DFT results

C$_{17}$H$_{14}$N$_2$O$_3$ (P-1, triclinic) by r2SCAN+rVV10 shifted to the HSE06 gap -> index of refraction at 589 nm along a principal axis tilted 19° from b 1.68, n(589 nm) at 19° from c 1.88, principal refractive index at 589 nm (30° from a) 2.10
FeRaAtO₆ (P312, #149) by r2SCAN+U shifted to the HSE06 gap -> n(E ⊥ c) at 589 nm 2.18, index of refraction for c-polarized light (589 nm) 2.02
CsCoRhSe$_3$ (P2$_1$/m, monoclinic) by r2SCAN+rVV10 shifted to the HSE06 gap -> refractive index at 589 nm nearly parallel to a* 2.82, index of refraction for c-polarized light (589 nm) 3.69, index of refraction at 589 nm along a principal axis tilted 4° from b 3.86
KBiIF3 (C2/m) by r2SCAN shifted to the HSE06 gap -> refractive index at 589 nm nearly normal to the ab plane 1.93, principal refractive index at 589 nm (7° from a) 2.00, n (E ∥ b, λ = 589 nm) 2.07
GdAgP$_4$O$_{12}$ (P2$_1$/c, monoclinic) by r2SCAN shifted to the HSE06 gap -> n (E ∥ b, λ = 589 nm) 1.64, refractive index along the a axis at 589 nm 1.65, RI (λ = 589 nm, ⊥ ab plane) 1.67
UCs₂Br₅Cl (I4mm, #107) by r2SCAN+U shifted to the HSE06 gap -> n(E ⊥ c) at 589 nm 1.80, index of refraction for c-polarized light (589 nm) 1.79
Y$_2$UPuO$_8$ (Pmmm, orthorhombic) by r2SCAN shifted to the HSE06 gap -> refractive index along the a axis at 589 nm 2.38, n (E ∥ b, λ = 589 nm) 2.24, index of refraction for c-polarized light (589 nm) 2.44
RbSc(SeO$_3$)$_2$ (P6$_3$mc, hexagonal) by r2SCAN shifted to the HSE06 gap -> n(E ⊥ c) at 589 nm 1.85, index of refraction for c-polarized light (589 nm) 1.68
TlNiRhCl$_6$ (P312, trigonal) by r2SCAN+U+rVV10 shifted to the HSE06 gap -> n(E ⊥ c) at 589 nm 2.10, index of refraction for c-polarized light (589 nm) 2.12
molybdenum dinitride (MoN$_2$) (P6$_3$/mmc, hexagonal) by r2SCAN shifted to the HSE06 gap -> n(E ⊥ c) at 589 nm 4.99, index of refraction for c-polarized light (589 nm) 4.02
C$_7$H$_5$Cl$_2$NO$_2$ (P2$_1$2$_1$2$_1$, orthorhombic) by r2SCAN+rVV10 shifted to the HSE06 gap -> refractive index along the a axis at 589 nm 1.81, n (E ∥ b, λ = 589 nm) 1.86, index of refraction for c-polarized light (589 nm) 1.86
Cs$_4$Re$_6$Se$_{13}$ (C2/c, monoclinic) by r2SCAN+rVV10 shifted to the HSE06 gap -> n (E ∥ b, λ = 589 nm) 3.09, refractive index along the a axis at 589 nm 3.12, RI (λ = 589 nm, ⊥ ab plane) 3.24
C12H8Cl2N2O5 (P-1) by r2SCAN+rVV10 shifted to the HSE06 gap -> n(589 nm) at 46° from c 1.54, principal refractive index at 589 nm (33° from a) 2.02, index of refraction at 589 nm along a principal axis tilted 23° from b 2.09
PtAu$_2$F$_8$ (P-1, triclinic) by r2SCAN+rVV10 shifted to the HSE06 gap -> index of refraction at 589 nm along a principal axis tilted 39° from b 0.95, principal refractive index at 589 nm (28° from a) 2.32, n(589 nm) at 57° from c 2.55
orthorhombic perovskite scandium orthoaluminate by r2SCAN shifted to the HSE06 gap -> refractive index along the a axis at 589 nm 1.97, n (E ∥ b, λ = 589 nm) 1.93, index of refraction for c-polarized light (589 nm) 1.98
KMgUCl$_6$ (P-31c, trigonal) by r2SCAN+U shifted to the HSE06 gap -> n(E ⊥ c) at 589 nm 1.72, index of refraction for c-polarized light (589 nm) 1.68
BaCrSn$_2$Cl$_8$ (P-1, triclinic) by r2SCAN+U+rVV10 shifted to the HSE06 gap -> principal refractive index at 589 nm (25° from a) 1.90, index of refraction at 589 nm along a principal axis tilted 34° from b 1.93, n(589 nm) at 21° from c 1.95
ordered Mg$_{0.5}$Cd$_{0.5}$Cl$_2$ (C2/m, monoclinic) by r2SCAN+rVV10 shifted to the HSE06 gap -> refractive index at 589 nm nearly parallel to a* 1.78, n (E ∥ b, λ = 589 nm) 1.81, n(589 nm) at 5° from c 1.82
ZnTl₂GeS₄ (I-42m, #121) by r2SCAN+rVV10 shifted to the HSE06 gap -> n(E ⊥ c) at 589 nm 2.92, index of refraction for c-polarized light (589 nm) 3.20
C$_{13}$H$_{11}$N$_3$O$_2$S (P-1, triclinic) by r2SCAN+rVV10 shifted to the HSE06 gap -> principal refractive index at 589 nm (13° from a) 1.74, n(589 nm) at 16° from c 1.87, index of refraction at 589 nm along a principal axis tilted 32° from b 2.00
Rb3Pm2SmO6 (C2/m) by r2SCAN shifted to the HSE06 gap -> RI (λ = 589 nm, ⊥ ab plane) 1.83, refractive index along the a axis at 589 nm 1.91, n (E ∥ b, λ = 589 nm) 1.91
TlRuCl$_6$ (C2/c, monoclinic) by r2SCAN+rVV10 shifted to the HSE06 gap -> refractive index at 589 nm nearly parallel to a* 2.11, n (E ∥ b, λ = 589 nm) 2.40, n(589 nm) at 4° from c 2.43
LaAcInN3 (P21/m) by r2SCAN shifted to the HSE06 gap -> n(589 nm) at 37° from c 2.95, n (E ∥ b, λ = 589 nm) 3.06, principal refractive index at 589 nm (31° from a) 3.12
C$_4$H$_{14}$N$_2$O$_{11}$S$_2$U (C2/c, monoclinic) by r2SCAN+rVV10 shifted to the HSE06 gap -> n (E ∥ b, λ = 589 nm) 1.64, n(589 nm) at 29° from c 1.68, principal refractive index at 589 nm (13° from a) 1.69
CsGdFeO3 (P21/m) by r2SCAN+U shifted to the HSE06 gap -> RI (λ = 589 nm, ⊥ ab plane) 1.87, n (E ∥ b, λ = 589 nm) 2.05, refractive index along the a axis at 589 nm 2.07
barium metagermanate (BaGeO$_3$) (P-62m, hexagonal) by r2SCAN shifted to the HSE06 gap -> n(E ⊥ c) at 589 nm 1.72, index of refraction for c-polarized light (589 nm) 1.78; vs experimental value: BaGeO3 (hexagonal): refractive index 1.678 (at 589 nm, least principal value)
KSbS$_2$ (C2/c, monoclinic) by r2SCAN+rVV10 shifted to the HSE06 gap -> n (E ∥ b, λ = 589 nm) 2.32, principal refractive index at 589 nm (20° from a) 2.57, n(589 nm) at 12° from c 3.07
LiCu$_3$Ru$_2$O$_6$ (C2/m, monoclinic) by r2SCAN shifted to the HSE06 gap -> n (E ∥ b, λ = 589 nm) 3.49, principal refractive index at 589 nm (3° from a) 3.37, refractive index at 589 nm nearly normal to the ab plane 4.36
KBaBi (P63/mmc) by r2SCAN+rVV10 shifted to the HSE06 gap -> n(E ⊥ c) at 589 nm 3.76, index of refraction for c-polarized light (589 nm) 3.73
pseudobrookite-type Sc$_2$TiO$_5$ by r2SCAN shifted to the HSE06 gap -> refractive index along the a axis at 589 nm 2.04, n (E ∥ b, λ = 589 nm) 2.08, index of refraction for c-polarized light (589 nm) 2.08
C$_{12}$H$_9$CdN$_3$O$_4$ (P-1, triclinic) by r2SCAN+rVV10 shifted to the HSE06 gap -> principal refractive index at 589 nm (9° from a) 1.62, index of refraction at 589 nm along a principal axis tilted 24° from b 1.86, n(589 nm) at 33° from c 2.02
C$_8$H$_{12}$F$_6$N$_4$O$_6$S$_2$Zn (P-1, triclinic) by r2SCAN+rVV10 shifted to the HSE06 gap -> index of refraction at 589 nm along a principal axis tilted 40° from b 1.50, principal refractive index at 589 nm (24° from a) 1.58, index of refraction at 589 nm along a principal axis tilted 50° from b 1.61